Simulation summary

Cd1 Cl1 F2 K1 [#123]
functional: r2SCAN shifted to the HSE06 gap
energy at which direct absorption first reaches 1 per micrometre: 5.76 eV
theoretical offset of the absorption onset above the band gap: 1.14 eV
energy at which direct absorption first reaches 10 per micrometre: 6.42 eV
direct absorption coefficient at 589 nm: 0.00 per μm
η_max of an ideal 0.5 μm thick solar cell (direct transitions only): 0.0 %

Ge1 O6 Sr1 W1 [#149]
functional: r2SCAN shifted to the HSE06 gap
energy at which direct absorption first reaches 1 per micrometre: 4.53 eV
theoretical offset of the absorption onset above the band gap: 0.48 eV
energy at which direct absorption first reaches 10 per micrometre: 4.92 eV
direct absorption coefficient at 589 nm: 0.00 per μm
η_max of an ideal 0.5 μm thick solar cell (direct transitions only): 0.0 %

K3PO3S [R3c]
functional: r2SCAN shifted to the HSE06 gap
energy at which direct absorption first reaches 1 per micrometre: 5.33 eV
theoretical offset of the absorption onset above the band gap: 0.24 eV
energy at which direct absorption first reaches 10 per micrometre: 6.39 eV
direct absorption coefficient at 589 nm: 0.00 per μm
η_max of an ideal 0.5 μm thick solar cell (direct transitions only): 0.0 %

dipotassium zinc diphosphate [#136]
functional: r2SCAN shifted to the HSE06 gap
energy at which direct absorption first reaches 1 per micrometre: 6.94 eV
theoretical offset of the absorption onset above the band gap: 0.68 eV
energy at which direct absorption first reaches 10 per micrometre: 7.91 eV
direct absorption coefficient at 589 nm: 0.00 per μm
η_max of an ideal 0.5 μm thick solar cell (direct transitions only): 0.0 %

F2 O3 Sr4 [#12]
functional: r2SCAN shifted to the HSE06 gap
energy at which direct absorption first reaches 1 per micrometre: 4.88 eV
theoretical offset of the absorption onset above the band gap: 0.08 eV
energy at which direct absorption first reaches 10 per micrometre: 5.69 eV
direct absorption coefficient at 589 nm: 0.00 per μm
η_max of an ideal 0.5 μm thick solar cell (direct transitions only): 0.0 %

MgH2Se2O8 [P21/c]
functional: r2SCAN shifted to the HSE06 gap
energy at which direct absorption first reaches 1 per micrometre: 6.37 eV
theoretical offset of the absorption onset above the band gap: 0.60 eV
energy at which direct absorption first reaches 10 per micrometre: 6.94 eV
direct absorption coefficient at 589 nm: 0.00 per μm
η_max of an ideal 0.5 μm thick solar cell (direct transitions only): 0.0 %

Cs2 O8 P2 Pu1 [#164]
functional: r2SCAN shifted to the HSE06 gap
energy at which direct absorption first reaches 1 per micrometre: 3.95 eV
theoretical offset of the absorption onset above the band gap: 0.74 eV
energy at which direct absorption first reaches 10 per micrometre: 4.00 eV
direct absorption coefficient at 589 nm: 0.00 per μm
η_max of an ideal 0.5 μm thick solar cell (direct transitions only): 0.3 %

Br5 Ca1 Fe1 K1 [#15]
functional: r2SCAN+U+rVV10 shifted to the HSE06 gap
energy at which direct absorption first reaches 1 per micrometre: 3.93 eV
theoretical offset of the absorption onset above the band gap: 0.29 eV
energy at which direct absorption first reaches 10 per micrometre: 5.86 eV
direct absorption coefficient at 589 nm: 0.00 per μm
η_max of an ideal 0.5 μm thick solar cell (direct transitions only): 0.1 %

Ba(OH)Br·4H2O [#2]
functional: r2SCAN+rVV10 shifted to the HSE06 gap
energy at which direct absorption first reaches 1 per micrometre: 5.75 eV
theoretical offset of the absorption onset above the band gap: 0.08 eV
energy at which direct absorption first reaches 10 per micrometre: 6.46 eV
direct absorption coefficient at 589 nm: 0.00 per μm
η_max of an ideal 0.5 μm thick solar cell (direct transitions only): 0.0 %

bismuth metaphosphate [#20]
functional: r2SCAN shifted to the HSE06 gap
energy at which direct absorption first reaches 1 per micrometre: 6.52 eV
theoretical offset of the absorption onset above the band gap: 0.07 eV
energy at which direct absorption first reaches 10 per micrometre: 6.58 eV
direct absorption coefficient at 589 nm: 0.00 per μm
η_max of an ideal 0.5 μm thick solar cell (direct transitions only): 0.0 %

C6H9N2O5P [#9]
functional: r2SCAN+rVV10 shifted to the HSE06 gap
energy at which direct absorption first reaches 1 per micrometre: 4.68 eV
theoretical offset of the absorption onset above the band gap: 0.13 eV
energy at which direct absorption first reaches 10 per micrometre: 4.78 eV
direct absorption coefficient at 589 nm: 0.00 per μm
η_max of an ideal 0.5 μm thick solar cell (direct transitions only): 0.0 %

Br2 F1 Mn1 Rb1 [#123]
functional: r2SCAN+U+rVV10 shifted to the HSE06 gap
energy at which direct absorption first reaches 1 per micrometre: 5.28 eV
theoretical offset of the absorption onset above the band gap: 0.25 eV
energy at which direct absorption first reaches 10 per micrometre: 5.62 eV
direct absorption coefficient at 589 nm: 0.00 per μm
η_max of an ideal 0.5 μm thick solar cell (direct transitions only): 0.0 %

KTeO2F [P21/c]
functional: r2SCAN shifted to the HSE06 gap
energy at which direct absorption first reaches 1 per micrometre: 5.03 eV
theoretical offset of the absorption onset above the band gap: 0.01 eV
energy at which direct absorption first reaches 10 per micrometre: 5.13 eV
direct absorption coefficient at 589 nm: 0.00 per μm
η_max of an ideal 0.5 μm thick solar cell (direct transitions only): 0.0 %

C17H10N4O5 [#15]
functional: r2SCAN+rVV10 shifted to the HSE06 gap
energy at which direct absorption first reaches 1 per micrometre: 2.88 eV
theoretical offset of the absorption onset above the band gap: 0.02 eV
energy at which direct absorption first reaches 10 per micrometre: 2.93 eV
direct absorption coefficient at 589 nm: 0.00 per μm
η_max of an ideal 0.5 μm thick solar cell (direct transitions only): 5.5 %

C17H16O2 [#4]
functional: r2SCAN+rVV10 shifted to the HSE06 gap
energy at which direct absorption first reaches 1 per micrometre: 3.96 eV
theoretical offset of the absorption onset above the band gap: 0.03 eV
energy at which direct absorption first reaches 10 per micrometre: 4.60 eV
direct absorption coefficient at 589 nm: 0.00 per μm
η_max of an ideal 0.5 μm thick solar cell (direct transitions only): 0.0 %

Ca1 Cl6 Zn2 [#12]
functional: r2SCAN+rVV10 shifted to the HSE06 gap
energy at which direct absorption first reaches 1 per micrometre: 5.72 eV
theoretical offset of the absorption onset above the band gap: 0.14 eV
energy at which direct absorption first reaches 10 per micrometre: 6.34 eV
direct absorption coefficient at 589 nm: 0.00 per μm
η_max of an ideal 0.5 μm thick solar cell (direct transitions only): 0.0 %

B2 C6 F8 O6 Ru1 [#87]
functional: r2SCAN+rVV10 shifted to the HSE06 gap
energy at which direct absorption first reaches 1 per micrometre: 7.17 eV
theoretical offset of the absorption onset above the band gap: 0.00 eV
energy at which direct absorption first reaches 10 per micrometre: 7.20 eV
direct absorption coefficient at 589 nm: 0.00 per μm
η_max of an ideal 0.5 μm thick solar cell (direct transitions only): 0.0 %

TlSrAlF6 [Imma]
functional: r2SCAN shifted to the HSE06 gap
energy at which direct absorption first reaches 1 per micrometre: 6.61 eV
theoretical offset of the absorption onset above the band gap: 0.15 eV
energy at which direct absorption first reaches 10 per micrometre: 6.71 eV
direct absorption coefficient at 589 nm: 0.00 per μm
η_max of an ideal 0.5 μm thick solar cell (direct transitions only): 0.0 %

Cs2S2O7 [C2/c]
functional: r2SCAN shifted to the HSE06 gap
energy at which direct absorption first reaches 1 per micrometre: 8.25 eV
theoretical offset of the absorption onset above the band gap: 1.13 eV
energy at which direct absorption first reaches 10 per micrometre: 8.86 eV
direct absorption coefficient at 589 nm: 0.00 per μm
η_max of an ideal 0.5 μm thick solar cell (direct transitions only): 0.0 %

tetragonal tungsten bronze Ba3TiTa4O15 [#127]
functional: r2SCAN shifted to the HSE06 gap
energy at which direct absorption first reaches 1 per micrometre: 3.92 eV
theoretical offset of the absorption onset above the band gap: 0.34 eV
energy at which direct absorption first reaches 10 per micrometre: 4.13 eV
direct absorption coefficient at 589 nm: 0.00 per μm
η_max of an ideal 0.5 μm thick solar cell (direct transitions only): 0.1 %

F6 K1 Li1 Pd1 [#149]
functional: r2SCAN shifted to the HSE06 gap
energy at which direct absorption first reaches 1 per micrometre: 4.66 eV
theoretical offset of the absorption onset above the band gap: 0.04 eV
energy at which direct absorption first reaches 10 per micrometre: 4.76 eV
direct absorption coefficient at 589 nm: 0.00 per μm
η_max of an ideal 0.5 μm thick solar cell (direct transitions only): 0.0 %

Fe2 O4 Sr1 [#14]
functional: r2SCAN+U shifted to the HSE06 gap
energy at which direct absorption first reaches 1 per micrometre: 4.53 eV
theoretical offset of the absorption onset above the band gap: 0.02 eV
energy at which direct absorption first reaches 10 per micrometre: 4.65 eV
direct absorption coefficient at 589 nm: 0.00 per μm
η_max of an ideal 0.5 μm thick solar cell (direct transitions only): 0.0 %

Lu1 O4 U1 [#166]
functional: r2SCAN+U shifted to the HSE06 gap
energy at which direct absorption first reaches 1 per micrometre: 2.93 eV
theoretical offset of the absorption onset above the band gap: 0.25 eV
energy at which direct absorption first reaches 10 per micrometre: 4.63 eV
direct absorption coefficient at 589 nm: 0.00 per μm
η_max of an ideal 0.5 μm thick solar cell (direct transitions only): 4.9 %

ordered Cs0.4Rb0.6Cl [#12]
functional: r2SCAN+rVV10 shifted to the HSE06 gap
energy at which direct absorption first reaches 1 per micrometre: 6.05 eV
theoretical offset of the absorption onset above the band gap: 0.11 eV
energy at which direct absorption first reaches 10 per micrometre: 6.95 eV
direct absorption coefficient at 589 nm: 0.00 per μm
η_max of an ideal 0.5 μm thick solar cell (direct transitions only): 0.0 %